First-principles data

Sc₄GaN₅ (space group R-3m, No. 166); rSCAN (remark: doubtful: it includes the strain energy of another functional's geometry); formation energy -1.80 eV per atom
SnSiGe₂ (space group P3m1, No. 156); MACE-MPA-0 (machine-learned potential); formation energy 0.08 eV per atom
Ag₂Cu₃InSn₂ (space group Pm, No. 6); GGA-PBEsol (remark: doubtful: it includes the strain energy of another functional's geometry); formation energy 0.10 eV per atom
SrFe₂SnO₆ (space group P4/mmm, No. 123); GGA-PBE; formation energy -1.52 eV per atom
Al₃V₃N₈ (space group P-6, No. 174); r²SCAN (remark: doubtful: it includes the strain energy of another functional's geometry); formation energy -1.10 eV per atom
YB₂C₂ (space group P4/mbm, No. 127); PET-OMat-S (machine-learned potential); formation energy -0.50 eV per atom
Li5AsO (space group F-43m); GGA-PBE (remark: doubtful: it includes the strain energy of another functional's geometry); formation energy -0.83 eV per atom
Sc₅Al₂As₇ (space group C2/m, No. 12); GGA-PBE; formation energy -1.01 eV per atom
AuScCl4 (space group C2/m); PBE+D3(BJ); formation energy -1.40 eV per atom
CuAu-type copper indium telluride; PET-OMat-S (machine-learned potential); formation energy -0.28 eV per atom; vs measured: CuInTe2 (I-42d): formation enthalpy = -107.1 kJ/mol
YPb2NbO6 (space group P4/mmm); GGA-PBEsol; formation energy -2.19 eV per atom
TaNbO₅ (space group P2₁/m, No. 11); GGA-PBE (remark: doubtful: it includes the strain energy of another functional's geometry); formation energy -2.76 eV per atom
MgHgI₄ (space group P-4m2, No. 115); LDA+SOC (remark: doubtful: it includes the strain energy of another functional's geometry); formation energy -0.95 eV per atom
LaFe₃Si₂ (space group P6/mmm, No. 191); GGA-PBE (remark: not the ground state); formation energy -0.42 eV per atom
rutile hafnium oxide (space group P4₂/mnm, No. 136); WC; formation energy -3.51 eV per atom; vs measured: HfO2 (monoclinic, P21/c): formation enthalpy = -1144.7 kJ/mol (298 K)
ZrTa2B3 (space group P-3m1); GGA-PBEsol; formation energy -0.61 eV per atom
GdPtHgMg (space group F-43m, No. 216); GGA-PBE; formation energy -0.68 eV per atom
CoCu (space group Pm-3m, No. 221); MACE-MPA-0 (machine-learned potential); formation energy 0.29 eV per atom
VMoS₃Se (space group P3m1, No. 156); PBE+D3(BJ); formation energy -0.93 eV per atom
TaNbS₅ (space group Pmm2, No. 25); GGA-PBE; formation energy -0.60 eV per atom
Ag₆PAs (space group P-6m2, No. 187); LDA (remark: doubtful: it includes the strain energy of another functional's geometry); formation energy 0.21 eV per atom
Cr₂SbCl (space group R-3m, No. 166); PET-OMat-S (machine-learned potential); formation energy 0.05 eV per atom
InAuSb2 (space group P3m1); r²SCAN; formation energy 0.02 eV per atom
LuTaO4 (space group I-4m2); GGA-PBEsol; formation energy -3.25 eV per atom
TiTaNbC₃ (space group I4mm, No. 107); GGA-PBE; formation energy -0.76 eV per atom
Zr₅NbN₆ (space group P-3m1, No. 164); MACE-MPA-0 (machine-learned potential); formation energy -1.62 eV per atom
TlAlPAs (space group P3m1); r²SCAN; formation energy -0.23 eV per atom
GeSi₄C₅ (space group R3m, No. 160); rev-vdW-DF2; formation energy 0.49 eV per atom
PdSe₂ (palladium diselenide) (space group Pbca, No. 61); LDA; formation energy -0.31 eV per atom
HfZrNb₂O₈ (space group I-4, No. 82); LDA; formation energy -3.39 eV per atom
Ga5As4Sb (space group Cm); PET-OMat-S (machine-learned potential); formation energy -0.28 eV per atom
CdSnO₂ (space group P4/nmm, No. 129); vdW-DF-cx; formation energy -1.13 eV per atom